Nd6CuW2O13Cl5 (P-1), (1-10) surface by r²SCAN+rVV10 => surface energy γ 0.8 J m-2
Ba2Ac2Si2O9 (P2_1/c) by r²SCAN => ΔEf -3.4 eV atom⁻¹
Mg4Ni3Ga2O10 (C2) by HSE06 => computed band gap Eg 4.6 eV
BiNbO5 (Cc) by r²SCAN => K0 108 GPa